DFT results

rhombohedral Zr-Pd compound Zr3Pd4 (space group R-3, #148) was studied in r²SCAN, where its E_f equals -0.7 eV/atom. Within r²SCAN, Hf3Ti2Zn (space group Cmmm) is found to have an avg. Bader vol. (Hf) of 21.0 Å^3, an avg. Bader vol. (Ti) of 15.5 Å^3 and an avg. Bader vol. (Zn) of 21.6 Å^3. Within r²SCAN, rhombohedral Cu3MoO3F3 (space group R3, #146) (remark: elastically unstable) is found to have an elastic modulus c11 of 123 GPa, an elastic modulus c12 of 119 GPa, an elastic modulus c13 of 33.5 GPa, an elastic modulus c33 of 61.0 GPa, an elastic modulus c44 of 1.6 GPa and an elastic modulus c14 of -0.3 GPa. Within r²SCAN, Sr2CaRh4As3 (space group P-4m2) is found to have a bulk modulus K of 102 GPa.